Relaxed structures from a DFT study of Ag on Al's site in GaAl7N8 (Cm)

They can include metastable forms and reference structures, such as a clean host or a free molecule. Learned potentials proposed many of the starting structures, and made any amorphous part.

A periodic cell (AgAl27Ga4N32, charge +1, atomic moments summing to 2.3 μB), relaxed in r2SCAN with forces of up to 0.13 eV/Å left:
64
Lattice="-5.0094 -6.2314 -5.3961 5.0094 -6.2314 5.3961 -5.0098 -6.2314 5.3975" pbc="T T T"
Al -5.008 -7.787 -2.695
N -4.376 -9.345 -1.853
Al -2.487 -9.353 -1.81
Al -2.527 -6.276 -1.759
N -4.419 -6.23 -1.794
N -6.889 -9.152 -0.109
Ga -4.955 -9.326 -0.014
N -1.926 -9.34 -0.006
Al -0.032 -9.301 -0.026
Al -4.999 -6.225 0.013
N -1.949 -6.234 0.023
Ga -0.001 -6.226 0.004
N -1.893 -3.108 0.027
Ag -7.508 -10.917 0.908
N -4.419 -10.933 0.921
Al -2.503 -10.9 0.905
N 0.382 -10.875 0.919
Al -2.502 -7.794 0.908
N 0.614 -7.821 0.922
N -4.387 -7.749 0.93
Al -2.499 -4.668 0.907
N 0.615 -4.642 0.923
N 0.611 -1.584 0.922
N -6.905 -14.016 2.704
Al -5.004 -14.014 2.7
N -1.89 -14.007 2.691
Al -4.941 -10.905 2.729
N -1.926 -10.9 2.71
Al -5.006 -7.789 2.701
N -1.892 -7.811 2.688
Al 0.001 -7.795 2.698
N -1.898 -4.669 2.706
Al 0.004 -4.671 2.699
Al -0.038 -10.903 2.754
N -6.831 -10.907 2.93
Al -2.53 -15.564 3.533
Al -2.502 -6.247 3.536
N -4.422 -15.577 3.593
N -4.374 -12.475 3.571
Al -2.486 -12.467 3.604
N -4.408 -9.332 3.607
Al -2.512 -9.341 3.6
N 0.623 -9.347 3.563
Al 2.506 -9.3 3.643
N -4.388 -6.23 3.558
N 0.603 -6.233 3.577
Al 2.499 -6.221 3.581
N -1.822 -6.43 5.287
N -1.893 -12.444 5.4
Al -5 -9.351 5.405
N -1.947 -9.365 5.394
Ga 0 -9.352 5.406
Al 0.072 -6.253 5.382
Ga 4.966 -6.275 5.366
N 3.025 -6.235 5.387
Al -2.518 -13.959 6.327
Al -2.507 -10.907 6.308
N 0.621 -10.934 6.323
Al -2.517 -7.841 6.324
N 0.625 -7.77 6.325
Al 2.509 -7.79 6.309
N -1.897 -14.015 8.103
N -1.895 -10.906 8.095
Al -0.001 -10.905 8.095

A periodic cell (AgAl27Ga4N32, charge +3, atomic moments summing to 0.7 μB), relaxed in r2SCAN with forces of up to 0.55 eV/Å left:
64
Lattice="-5.0094 -6.2314 -5.3961 5.0094 -6.2314 5.3961 -5.0098 -6.2314 5.3975" pbc="T T T"
Al -5.028 -7.789 -2.751
N -2.175 -4.654 -2.326
N -4.393 -9.345 -1.918
Al -2.469 -9.338 -1.919
N -4.504 -6.234 -1.818
Al -2.653 -6.403 -1.718
Ga -4.535 -9.381 -0.058
N -1.994 -9.275 -0.094
Al -0.091 -9.289 -0.065
N -1.983 -6.239 -0.013
N -1.915 -3.09 0.016
Ag -7.625 -10.679 0.443
N -4.176 -10.985 0.785
Al -2.278 -10.913 0.831
Al -2.53 -4.676 0.839
N 0.254 -10.813 0.884
N -4.439 -7.769 0.891
Al -2.509 -7.767 0.905
N 0.574 -7.803 0.869
N 0.592 -4.636 0.87
N 0.612 -1.57 0.886
N -6.393 -10.67 2.165
Al -5.041 -13.97 2.64
Al -4.465 -10.894 2.594
N -1.918 -7.787 2.649
N -1.908 -4.679 2.637
Al -0.007 -4.683 2.644
N -6.928 -13.974 2.652
N -1.906 -14.035 2.699
N -2.013 -10.902 2.723
Al -0.079 -10.88 2.701
Al -5.019 -7.804 2.684
Al -0.057 -7.767 2.673
Al -2.652 -15.603 3.245
N -4.46 -15.561 3.548
N -4.374 -12.472 3.529
N -4.391 -6.236 3.507
Al -2.501 -6.242 3.534
N 0.617 -6.226 3.512
Al -2.486 -12.504 3.613
N -4.389 -9.326 3.572
Al -2.487 -9.286 3.607
N 0.524 -9.312 3.555
Al 2.495 -6.178 3.587
Al 2.348 -9.141 3.736
N -1.786 -6.338 5.245
Ga -5.054 -12.416 5.326
N 3.083 -6.271 5.338
Ga -5.005 -6.242 5.34
Al 0.067 -6.244 5.323
N -1.927 -12.461 5.403
Al -0.035 -12.457 5.391
Al -5.007 -9.328 5.364
N -1.972 -9.32 5.393
Ga -0.051 -9.33 5.417
Al -2.533 -10.852 6.265
N 0.597 -10.935 6.285
N 0.636 -7.756 6.295
Al 2.509 -7.753 6.28
Al -2.513 -7.736 6.252
Al -2.655 -13.739 6.462
N -1.908 -10.907 8.045
N -1.923 -14.013 8.102
Al -0.026 -10.932 8.055

A periodic cell (AgAl27Ga4N32, charge -2), relaxed in r2SCAN:
64
Lattice="-5.0094 -6.2314 -5.3961 5.0094 -6.2314 5.3961 -5.0098 -6.2314 5.3975" pbc="T T T"
Al -4.997 -7.802 -2.683
N -4.383 -9.393 -1.867
Al -2.496 -9.352 -1.818
Al -2.498 -6.25 -1.797
Al -2.462 -3.116 -1.791
N -4.296 -6.5 -1.644
N -1.909 -9.355 -0.016
N -6.943 -9.332 -0.018
Ga -5.009 -9.339 -0.032
Al -4.994 -6.266 0.008
N -1.939 -6.239 0.028
Ga -0.009 -6.244 0.016
N -1.886 -3.126 0.038
Al 0 -3.116 0.022
Al -7.482 -10.919 0.89
N -4.452 -10.943 0.863
Al -2.553 -10.909 0.885
Al -2.508 -7.808 0.907
N 0.613 -7.835 0.919
Al -2.512 -4.681 0.905
N 0.622 -4.65 0.919
N 0.616 -1.594 0.923
N -4.39 -7.797 0.955
N -6.894 -14.041 2.681
Al -5.018 -14.023 2.694
N -1.899 -14.033 2.705
N -6.868 -10.918 2.702
Al -4.93 -10.917 2.698
N -2.336 -10.905 2.692
Ag -0.119 -10.938 2.696
Al -5.017 -7.798 2.703
N -1.898 -7.805 2.702
Al 0.011 -7.802 2.71
N -1.908 -4.679 2.702
Al -0.007 -4.684 2.689
N -4.381 -6.256 3.519
N -4.421 -15.57 3.551
Al -2.524 -15.584 3.593
N -4.433 -12.508 3.593
Al -2.529 -12.476 3.597
N -4.473 -9.321 3.632
Al -2.562 -9.345 3.595
Al -2.496 -6.246 3.595
N 0.592 -6.208 3.571
Al 2.491 -6.245 3.579
N 0.75 -9.111 3.705
Al -4.998 -15.595 5.372
N -1.907 -12.475 5.401
N -1.963 -9.353 5.393
Ga 0.003 -9.342 5.388
N -1.88 -6.266 5.381
Al 0.008 -6.253 5.371
Ga -5.005 -6.231 5.382
N 3.046 -6.239 5.38
N -4.27 -17.113 6.017
Al -2.504 -14.032 6.3
Al -2.496 -10.916 6.291
N 0.607 -10.946 6.318
Al -2.502 -7.791 6.298
Al 2.502 -7.792 6.305
N 0.62 -7.739 6.343
N -1.884 -14.01 8.078
N -1.892 -10.918 8.089
Al 0.008 -10.919 8.096

A periodic cell (AgAl27Ga4N32, atomic moments summing to 1.5 μB), relaxed in r2SCAN with forces of up to 0.14 eV/Å left:
64
Lattice="-5.0094 -6.2314 -5.3961 5.0094 -6.2314 5.3961 -5.0098 -6.2314 5.3975" pbc="T T T"
Al -5.007 -7.836 -2.681
N -4.376 -9.389 -1.842
Al -2.488 -9.348 -1.815
Al -2.495 -6.261 -1.78
Al -2.436 -3.106 -1.791
N -4.35 -6.466 -1.641
N -6.944 -9.328 -0.014
Ga -5.003 -9.333 -0.011
N -1.907 -9.338 -0.009
N -1.936 -6.23 0.019
Ga 0.002 -6.221 0.002
N -1.892 -3.114 0.021
Al 0.007 -3.113 0.021
Al -5.008 -6.268 0.054
Al -7.474 -10.898 0.877
N -4.421 -10.934 0.911
Al -2.533 -10.893 0.865
Al -2.508 -7.792 0.908
N 0.616 -7.812 0.911
Al -2.504 -4.672 0.907
N 0.619 -4.639 0.924
N 0.613 -1.579 0.929
N -4.389 -7.787 0.966
N -6.895 -14.024 2.691
Al -5.006 -14.009 2.686
N -1.895 -14.027 2.701
Ag 0.027 -10.955 2.694
N -6.925 -10.919 2.702
Al -5.005 -10.909 2.704
N -2.138 -10.904 2.704
Al -5.01 -7.791 2.714
N -1.898 -7.794 2.703
Al -0.008 -7.75 2.676
N -1.899 -4.671 2.701
Al -0.001 -4.679 2.696
N -4.38 -6.235 3.541
N -4.414 -15.555 3.554
Al -2.515 -15.579 3.587
N -4.4 -12.468 3.565
Al -2.507 -12.497 3.621
N -4.447 -9.342 3.617
Al -2.548 -9.315 3.613
Al -2.49 -6.227 3.594
N 0.599 -6.216 3.589
Al 2.501 -6.228 3.585
N 0.704 -9.15 3.652
Al -5.012 -15.534 5.343
N -1.905 -12.465 5.413
N -1.958 -9.344 5.398
Ga -0.01 -9.342 5.424
N -1.89 -6.239 5.389
Al 0.008 -6.233 5.385
N 3.052 -6.227 5.391
N -4.317 -17.065 6.063
Al -2.5 -14.022 6.305
Al -2.499 -10.908 6.304
N 0.612 -10.939 6.315
Al -2.502 -7.777 6.305
Al 2.51 -7.787 6.305
N 0.622 -7.74 6.318
N -1.889 -14.009 8.096
N -1.888 -10.909 8.095
Al 0.009 -10.901 8.097
Ga -0.007 -12.469 10.771

A periodic cell (AgAl27Ga4N32, charge +2), relaxed in r2SCAN with forces of up to 0.11 eV/Å left:
64
Lattice="-5.0094 -6.2314 -5.3961 5.0094 -6.2314 5.3961 -5.0098 -6.2314 5.3975" pbc="T T T"
Al -5.034 -7.869 -2.701
Al -7.521 -9.362 -1.81
N -4.375 -9.381 -1.826
Al -2.486 -9.355 -1.806
Al -2.47 -6.254 -1.794
Al -2.404 -3.095 -1.801
N -4.4 -6.429 -1.664
N -6.948 -9.328 -0.01
Ga -5.002 -9.334 0
N -1.903 -9.342 0.001
N -1.958 -6.233 0.002
N -1.899 -3.114 0.008
Al 0.01 -3.114 0.015
Al -5.033 -6.263 0.084
N 0.682 -10.805 0.735
Al -7.44 -10.889 0.881
N -4.408 -10.936 0.923
Al -2.522 -10.899 0.852
Al -2.507 -7.795 0.906
N 0.614 -7.797 0.903
Al -2.5 -4.67 0.908
N 0.609 -4.637 0.921
N 0.611 -1.575 0.93
N -4.389 -7.78 0.958
Al -0.018 -7.72 2.65
N -6.909 -14.023 2.697
Al -5.009 -14.023 2.682
N -1.907 -14.039 2.698
N -6.931 -10.915 2.702
Al -5.01 -10.913 2.704
N -2.072 -10.949 2.723
Ag 0.046 -10.943 2.715
Al -5 -7.787 2.717
N -1.899 -7.799 2.701
N -1.897 -4.676 2.697
Al -0.006 -4.676 2.695
N -4.412 -15.565 3.565
N -4.407 -12.471 3.555
Al -2.52 -12.536 3.639
N -4.433 -9.351 3.609
Al -2.541 -9.309 3.62
N 0.697 -9.18 3.592
N -4.377 -6.22 3.559
Al -2.482 -6.224 3.595
N 0.605 -6.221 3.595
Al 2.509 -6.225 3.585
Al -5.021 -15.5 5.337
N -1.912 -12.465 5.415
Ga -5.01 -12.441 5.392
Ga -0.017 -9.351 5.418
N -1.954 -9.346 5.395
N -1.897 -6.232 5.395
Al 0.008 -6.232 5.385
N 3.059 -6.229 5.394
Ga 4.995 -6.247 5.384
Al -2.499 -14.017 6.308
Al -2.505 -10.909 6.309
N 0.613 -10.935 6.308
Al -2.5 -7.779 6.303
Al 2.512 -7.792 6.298
N 0.618 -7.75 6.304
N -1.882 -14.005 8.095
N -1.892 -10.907 8.096
Al 0.002 -10.896 8.095

A periodic cell (AgAl27Ga4N32, charge +4), relaxed in r2SCAN with forces of up to 0.58 eV/Å left:
64
Lattice="-5.0094 -6.2314 -5.3961 5.0094 -6.2314 5.3961 -5.0098 -6.2314 5.3975" pbc="T T T"
Al -5.015 -7.763 -2.637
N -4.377 -9.338 -1.848
Al -2.505 -9.344 -1.823
Al -2.448 -6.238 -1.756
Al -1.774 -3.129 -1.746
N -4.295 -6.375 -1.639
Ga -4.987 -9.242 -0.057
Ga -0.13 -0.185 -0.093
N -2.012 -12.443 0.029
N -6.939 -9.316 0.016
N -1.939 -9.348 0.016
Ga -0.024 -6.162 0.018
Al -5.006 -6.256 0.069
N -1.938 -6.226 0.063
N -1.886 -3.109 0.085
Al 0.019 -3.105 0.165
Al -6.771 -10.899 0.931
N -4.584 -10.943 0.868
Al -2.638 -10.88 0.876
Al -2.533 -7.776 0.917
N 0.603 -7.812 0.928
Al -2.497 -4.669 0.946
N -4.385 -7.763 0.974
N 0.624 -4.641 0.979
N 0.609 -1.527 0.982
N 0.868 -10.376 1.744
Al -0.165 -7.507 2.536
N -6.891 -14.026 2.713
Al -5.025 -14.009 2.705
N -1.901 -14.002 2.732
N -2.448 -10.847 2.727
N -1.954 -7.78 2.744
Al -5.008 -7.707 2.687
N -1.904 -4.66 2.741
Al -0.016 -4.636 2.739
N -6.76 -10.953 2.762
Al -4.762 -10.946 2.763
Ag -0.388 -10.945 3.193
N -4.412 -15.563 3.578
Al -2.501 -15.566 3.619
N -4.423 -12.539 3.627
N -4.395 -6.206 3.591
Al -2.515 -6.178 3.649
N 0.592 -6.247 3.585
Al 2.482 -6.232 3.588
Al -2.566 -12.515 3.659
N -4.617 -9.27 3.692
Al -2.664 -9.267 3.653
Al -5.129 -15.33 5.235
Al 0.015 -6.315 5.346
N -1.904 -12.465 5.43
N -2.014 -9.334 5.421
N -1.881 -6.255 5.409
Ga -0.15 -9.377 5.716
N -4.32 -17.071 6.092
Al -2.499 -14.023 6.331
Al -2.519 -10.942 6.341
N 0.618 -7.783 6.306
N 0.612 -10.945 6.362
Al 2.504 -7.802 6.351
Al -2.521 -7.733 6.358
N -1.902 -14.007 8.118
N -1.902 -10.914 8.121
Al -0.021 -10.901 8.15

A periodic cell (AgAl27Ga4N32, charge -4), relaxed in r2SCAN with forces of up to 0.16 eV/Å left:
64
Lattice="-5.0094 -6.2314 -5.3961 5.0094 -6.2314 5.3961 -5.0098 -6.2314 5.3975" pbc="T T T"
Al -5.043 -7.778 -2.719
N -4.415 -9.352 -1.89
Al -2.524 -9.4 -1.821
Al -2.504 -6.238 -1.806
Al -2.208 -3.088 -1.783
N -4.339 -6.421 -1.733
Ga -5.041 -9.336 -0.059
N -1.921 -9.383 -0.01
Al 0.001 -9.389 0.031
N -6.981 -9.347 -0.048
N -1.957 -6.256 0.024
Al -4.994 -6.232 -0.046
Ga -0.022 -6.271 0.062
N -1.753 -3.205 0.081
Al -2.595 -10.956 0.834
N -4.492 -10.936 0.796
Al -7.49 -10.921 0.916
N -4.37 -7.782 0.887
Al -2.503 -7.822 0.899
Al -2.511 -4.69 0.902
N 0.632 -4.68 0.928
N 0.614 -1.573 0.924
N 0.626 -7.857 0.959
N -1.945 -14.055 2.643
N -2.565 -10.982 2.645
N -6.941 -14.059 2.724
Al -5.07 -14.05 2.732
N -6.814 -10.93 2.699
Al -4.717 -10.941 2.692
Al -4.915 -7.78 2.668
N -1.939 -7.772 2.69
N -1.94 -4.662 2.694
Al -0.046 -4.648 2.671
Al 0.016 -7.927 2.79
Ag -0.046 -10.624 2.857
N -4.365 -6.232 3.533
N 0.466 -6.14 3.547
N -4.465 -15.603 3.593
Al -2.567 -15.58 3.559
Al -2.57 -12.535 3.574
Al -2.398 -9.403 3.589
N -4.425 -9.296 3.627
Al 2.343 -6.475 3.608
Al -2.486 -6.229 3.597
N -4.467 -12.571 3.655
N 1.296 -8.438 4.048
Ga -0.018 -9.429 5.118
N -1.909 -12.484 5.366
Al -4.912 -9.358 5.423
N -1.928 -6.262 5.396
Al -0.039 -6.279 5.362
N 3.033 -6.269 5.366
Ga 4.988 -6.239 5.374
N -2.054 -9.357 5.462
N -4.317 -17.14 6.136
Al 2.362 -7.877 6.132
Al -2.487 -14.038 6.281
Al -2.499 -10.944 6.32
N 0.609 -10.941 6.309
Al -2.509 -7.794 6.327
N 0.509 -7.727 6.413
N -1.734 -14.005 7.967
N -1.932 -10.988 8.118
Al -0.035 -10.932 8.085

A periodic cell (AgAl27Ga4N32, charge -1, atomic moments summing to 0.8 μB), relaxed in r2SCAN with forces of up to 0.13 eV/Å left:
64
Lattice="-5.0094 -6.2314 -5.3961 5.0094 -6.2314 5.3961 -5.0098 -6.2314 5.3975" pbc="T T T"
Al -5.003 -7.815 -2.676
N -4.384 -9.395 -1.855
Al -2.497 -9.355 -1.817
Al -2.494 -6.258 -1.792
Al -2.418 -3.121 -1.797
N -4.317 -6.465 -1.651
N -1.912 -9.354 -0.014
N -6.947 -9.332 -0.017
Ga -5.011 -9.34 -0.023
Al -5 -6.275 0.021
N -1.938 -6.239 0.025
Ga -0.008 -6.237 0.008
N -1.89 -3.124 0.031
Al 0 -3.116 0.028
Al -7.465 -10.91 0.893
N -4.453 -10.946 0.872
Al -2.562 -10.906 0.882
Al -2.509 -7.807 0.905
N 0.614 -7.829 0.913
Al -2.508 -4.683 0.905
N 0.622 -4.649 0.921
N 0.611 -1.586 0.929
N -4.391 -7.795 0.961
N -6.898 -14.044 2.681
Al -5.018 -14.03 2.685
N -1.9 -14.032 2.701
N -6.876 -10.927 2.702
Al -4.945 -10.924 2.698
N -2.276 -10.919 2.687
Ag -0.076 -10.905 2.7
Al -5.015 -7.794 2.71
N -1.9 -7.813 2.703
Al -0.001 -7.789 2.683
N -1.905 -4.682 2.701
Al -0.007 -4.689 2.69
N -4.382 -6.242 3.54
N -4.418 -15.575 3.555
Al -2.517 -15.585 3.588
N -4.432 -12.51 3.581
Al -2.534 -12.485 3.6
Al -2.571 -9.352 3.592
N -4.474 -9.329 3.63
Al -2.493 -6.245 3.592
N 0.592 -6.229 3.578
Al 2.494 -6.241 3.581
N 0.754 -9.158 3.66
Al -5.011 -15.564 5.356
N -1.907 -12.475 5.4
N -1.959 -9.355 5.384
Ga -0.001 -9.355 5.397
N -1.895 -6.259 5.383
Al -0.002 -6.248 5.374
N 3.047 -6.234 5.384
N -4.293 -17.082 6.071
Al -2.503 -14.029 6.298
N 0.608 -10.95 6.314
Al -2.497 -10.919 6.292
Al -2.506 -7.792 6.298
N 0.617 -7.751 6.318
Al 2.507 -7.792 6.304
N -1.885 -14.009 8.083
N -1.894 -10.918 8.089
Al 0.005 -10.914 8.092
Ga -0.004 -12.463 10.784

A periodic cell (AgAl27Ga4N32, charge +1, atomic moments summing to 2.3 μB), relaxed in r2SCAN with forces of up to 0.13 eV/Å left:
64
Lattice="-5.0094 -6.2314 -5.3961 5.0094 -6.2314 5.3961 -5.0098 -6.2314 5.3975" pbc="T T T"
Al -5.021 -7.846 -2.715
Al -7.519 -9.353 -1.808
N -4.374 -9.365 -1.834
Al -2.481 -9.352 -1.811
Al -2.448 -6.252 -1.791
Al -2.417 -3.095 -1.785
N -4.338 -6.426 -1.69
N -6.957 -9.336 -0.009
Ga -5.012 -9.342 -0.009
N -1.903 -9.347 -0.002
N -1.946 -6.233 0.015
Ga -0.004 -6.222 0.011
N -1.889 -3.113 0.021
Al 0.009 -3.121 0.016
Al -5.018 -6.247 0.059
Al -7.441 -10.911 0.886
N -4.425 -10.934 0.914
Al -2.544 -10.901 0.852
N -4.39 -7.779 0.935
Al -2.504 -7.796 0.906
N 0.613 -7.819 0.919
Al -2.498 -4.669 0.908
N 0.619 -4.643 0.925
N 0.618 -1.586 0.92
N -6.894 -14.028 2.695
Al -5.005 -14.019 2.695
N -1.897 -14.024 2.702
N -6.923 -10.908 2.705
Al -5.003 -10.909 2.704
N -2.136 -10.902 2.697
Ag 0 -10.901 2.711
Al -5.006 -7.787 2.7
N -1.899 -7.796 2.701
Al -0.015 -7.733 2.679
N -1.895 -4.67 2.7
Al -0.002 -4.671 2.697
N -4.375 -6.233 3.538
N -4.41 -15.573 3.575
N -4.411 -12.471 3.571
Al -2.528 -12.506 3.62
N -4.449 -9.341 3.608
Al -2.557 -9.304 3.616
Al -2.483 -6.226 3.592
N 0.601 -6.212 3.596
Al 2.501 -6.227 3.581
N 0.708 -9.15 3.672
Al -5.019 -15.532 5.355
N -1.904 -12.464 5.4
N -1.96 -9.347 5.395
Ga -0.02 -9.333 5.448
Ga -5.028 -6.275 5.353
N -1.889 -6.244 5.39
Al 0.009 -6.237 5.391
N 3.053 -6.231 5.388
N -4.318 -17.108 6.102
Al -2.502 -14.021 6.304
Al -2.503 -10.909 6.304
N 0.615 -10.934 6.312
Al -2.497 -7.782 6.303
Al 2.509 -7.788 6.303
N 0.623 -7.743 6.328
N -1.886 -14.005 8.09
N -1.889 -10.909 8.093
Al 0.006 -10.905 8.095

A periodic cell (AgAl27Ga4N32, charge +3, atomic moments summing to 0.6 μB), relaxed in r2SCAN with forces of up to 0.22 eV/Å left:
64
Lattice="-5.0094 -6.2314 -5.3961 5.0094 -6.2314 5.3961 -5.0098 -6.2314 5.3975" pbc="T T T"
Al -5.028 -7.737 -2.642
N -4.395 -9.343 -1.863
Al -2.528 -9.348 -1.827
Al -2.501 -6.236 -1.757
N -4.359 -6.308 -1.688
Al -1.806 -3.141 -1.742
Al -0.154 -9.07 -0.165
Ga -4.976 -9.235 -0.064
Ga -0.155 -0.213 -0.103
N -2.035 -12.456 0.022
N -6.928 -9.32 0.014
N -1.96 -9.344 0.017
Ga -0.033 -6.184 0.038
N -1.956 -6.225 0.055
N -1.886 -3.114 0.092
Al 0.024 -3.117 0.169
N 0.626 -10.945 0.702
Al -6.742 -10.898 0.944
N -4.578 -10.942 0.872
Al -2.616 -10.887 0.902
Al -2.543 -7.764 0.932
Al -2.52 -4.673 0.949
N 0.583 -7.83 0.957
N -4.397 -7.746 0.955
N 0.617 -4.657 0.979
N 0.605 -1.538 0.977
N 1.051 -10.34 1.6
N -6.903 -14.025 2.726
Al -5.028 -14.009 2.703
N -1.909 -14.012 2.733
N -2.374 -10.856 2.734
N -1.99 -7.768 2.744
Al -5.008 -7.714 2.675
Al -0.139 -7.704 2.653
N -1.921 -4.663 2.742
Al -0.032 -4.669 2.734
N -6.736 -10.973 2.778
Al -4.743 -10.964 2.777
Ag -0.167 -10.546 3.286
N -4.425 -15.571 3.595
Al -2.508 -15.569 3.623
N -4.392 -12.553 3.645
N 0.572 -6.275 3.578
N -4.412 -6.212 3.589
Al -2.524 -6.185 3.65
Al 2.46 -6.243 3.584
Al -2.511 -12.489 3.653
N -4.622 -9.281 3.69
Al -2.656 -9.28 3.652
Al 0.027 -6.32 5.347
N -1.914 -12.47 5.445
Al -0.01 -12.464 5.432
N -2.036 -9.33 5.436
N -1.876 -6.252 5.414
Ga -0.107 -9.359 5.575
Al -2.513 -14.031 6.329
Al -2.517 -10.936 6.341
N 0.61 -7.783 6.322
N 0.594 -10.932 6.365
Al 2.49 -7.806 6.358
Al -2.52 -7.737 6.358
N -1.908 -14.018 8.118
N -1.917 -10.919 8.129
Al -0.035 -10.9 8.14

A periodic cell (AgAl27Ga4N32, charge +3, atomic moments summing to 2 μB), relaxed in r2SCAN with forces of up to 0.32 eV/Å left:
64
Lattice="-5.0094 -6.2314 -5.3961 5.0094 -6.2314 5.3961 -5.0098 -6.2314 5.3975" pbc="T T T"
Al -5.043 -7.765 -2.664
N -4.407 -9.332 -1.844
Al -2.535 -9.334 -1.815
N -4.377 -6.31 -1.682
Al -2.477 -6.227 -1.748
Al -2.017 -3.129 -1.727
Al -0.179 -9.127 -0.136
Ga -0.153 -0.219 -0.107
N -6.887 -12.47 0.033
N -2.044 -12.478 0.015
N -6.932 -9.332 0.027
Ga -4.975 -9.29 -0.021
N -2.011 -9.308 0.011
Ga -0.017 -6.19 0.029
N -1.956 -6.22 0.054
N -1.885 -3.109 0.093
Al 0.031 -3.124 0.119
N 0.275 -10.874 0.538
N -4.479 -10.937 0.93
Al -2.553 -10.89 0.903
Al -2.555 -7.76 0.933
N 0.582 -7.835 0.945
Al -6.979 -10.903 1.002
N -4.415 -7.743 0.955
Al -2.508 -4.67 0.959
N 0.611 -4.652 0.978
N 0.608 -1.56 0.969
N 1.139 -10.616 1.328
Al -0.112 -7.655 2.638
N -6.907 -14.002 2.734
Al -5.015 -13.994 2.717
N -1.911 -14.018 2.736
N -2.139 -10.876 2.746
Al -5.007 -7.756 2.693
N -1.952 -7.777 2.744
N -1.922 -4.662 2.749
Al -0.033 -4.654 2.737
N -6.734 -10.947 2.828
Al -4.848 -10.936 2.788
Ag 0.044 -10.448 3.256
N -4.431 -15.553 3.594
Al -2.517 -15.57 3.632
N -4.358 -12.506 3.626
N -4.4 -6.23 3.568
N 0.569 -6.247 3.597
Al 2.456 -6.233 3.595
Al -2.479 -12.489 3.66
N -4.502 -9.297 3.674
Al -2.585 -9.296 3.658
Al -2.511 -6.193 3.655
N -2.006 -9.335 5.449
Al 0.025 -6.272 5.386
N -1.919 -12.469 5.457
Al -0.033 -12.457 5.466
Ga -0.101 -9.352 5.607
Al -2.521 -14.036 6.331
N 0.603 -7.766 6.331
Al -2.522 -10.933 6.355
N 0.605 -10.933 6.369
Al 2.481 -7.8 6.358
Al -2.516 -7.741 6.357
N -1.917 -14.022 8.126
N -1.915 -10.909 8.14
Al -0.028 -10.896 8.15

A periodic cell (AgAl55Ga8N64, charge -2), relaxed in r2SCAN with forces of up to 0.10 eV/Å left:
128
Lattice="-10.0192 -6.2314 0.0014 10.0192 -6.2314 -0.0014 -0.0004 -6.2314 10.7936" pbc="T T T"
Ga 4.985 -9.362 0.007
Ga -5.035 -9.332 0.008
Al 0.005 -9.348 0.005
Al -5.004 -6.231 0.012
Ga 0.013 -6.231 0.003
N 3.097 -6.232 0.004
Al 4.998 -6.231 0
Ga 10.006 -6.231 0.014
Al 0.004 -3.115 0.005
Al -2.526 -10.892 0.9
N 0.603 -10.87 0.92
Al 2.509 -10.901 0.915
Al -7.511 -7.794 0.915
N -4.359 -7.752 0.908
Al -2.484 -7.79 0.907
N 0.622 -7.823 0.927
Al 2.524 -7.795 0.921
N 5.603 -7.761 0.915
Al 7.493 -7.802 0.899
N -4.359 -4.711 0.908
Al -2.484 -4.672 0.907
Al 2.525 -4.669 0.921
N 5.603 -4.702 0.914
N 0.622 -4.639 0.928
N 0.603 -1.593 0.92
N 3.224 -10.658 2.556
N -6.795 -8.04 2.555
Al -4.992 -10.908 2.716
Al -0.037 -10.892 2.698
Al 5.016 -10.895 2.695
N -1.945 -10.85 2.67
Al -5.004 -7.799 2.696
N -1.887 -7.786 2.703
Al 0.01 -7.789 2.707
Al 5.027 -7.787 2.715
N 8.074 -7.845 2.669
Al 9.982 -7.803 2.697
N 3.122 -7.749 2.715
N -1.887 -4.678 2.704
Al 0.009 -4.674 2.707
N 3.123 -4.715 2.716
Al -2.372 -12.463 3.599
N 0.127 -12.463 3.609
Ag 2.367 -12.466 3.556
Al -7.484 -9.353 3.587
N -4.397 -9.351 3.62
Al 7.502 -9.359 3.598
Al -2.517 -9.335 3.599
N 0.624 -9.341 3.559
Al 2.535 -9.342 3.585
N 5.623 -9.343 3.619
N -4.368 -6.231 3.562
Al -2.485 -6.232 3.601
N 0.594 -6.231 3.605
Al 2.501 -6.232 3.602
N 5.685 -6.232 3.56
N 0.625 -3.123 3.56
Ga 0.006 -15.568 5.393
Ga -4.989 -12.463 5.383
Al -0.041 -12.463 5.42
Ga 5 -12.463 5.403
N -6.913 -9.357 5.41
N -1.947 -9.352 5.401
Ga 0.006 -9.358 5.392
Al 5.013 -9.358 5.402
Al -5.007 -9.337 5.403
N 3.107 -9.338 5.407
N 8.073 -9.343 5.4
N -1.891 -6.232 5.407
Al 0.012 -6.231 5.402
N 3.063 -6.232 5.401
N -1.958 -12.463 5.465
N 3.149 -12.463 5.664
Al -2.522 -14.025 6.317
N 0.606 -13.988 6.335
Al 2.51 -14.019 6.313
Al -7.506 -10.905 6.305
N -4.412 -10.866 6.334
Al -2.523 -10.901 6.317
N 0.606 -10.937 6.334
Al 2.51 -10.907 6.313
N 5.651 -10.86 6.333
Al 7.525 -10.904 6.304
N -4.368 -7.834 6.334
Al -2.494 -7.791 6.304
N 0.616 -7.757 6.326
Al 2.514 -7.79 6.303
N 5.608 -7.828 6.331
N 0.616 -4.705 6.326
N -1.905 -14.02 8.109
Al -0.004 -14.02 8.103
N 3.103 -14.05 8.126
Al 4.997 -14.025 8.093
N -6.915 -10.906 8.102
Al -5.017 -10.901 8.107
N -1.905 -10.907 8.109
Al -0.004 -10.905 8.103
N 3.103 -10.878 8.126
Al 4.997 -10.901 8.093
N 8.12 -10.91 8.103
N -1.899 -7.785 8.104
Al 0 -7.786 8.101
N 3.105 -7.79 8.1
Al 5.003 -7.793 8.105
Al -0.001 -4.677 8.101
Al -2.495 -15.578 8.998
N 0.58 -15.582 8.995
Al 2.486 -15.584 8.989
Al -7.503 -12.464 8.999
N -4.419 -12.463 8.995
Al -2.516 -12.463 8.997
N 0.626 -12.463 8.957
Al 2.529 -12.463 8.987
N 5.594 -12.463 8.991
Al 7.497 -12.463 8.99
N -4.387 -9.346 8.962
Al -2.495 -9.348 8.999
N 0.58 -9.344 8.995
Al 2.486 -9.344 8.989
N 5.632 -9.349 8.961
N 0.618 -6.232 8.964
N -1.901 -15.578 10.79
N 3.038 -15.571 10.761
N -6.911 -12.463 10.786
N -1.938 -12.463 10.79
N 8.045 -12.463 10.791
N 3.038 -9.356 10.761
N -1.902 -9.348 10.79
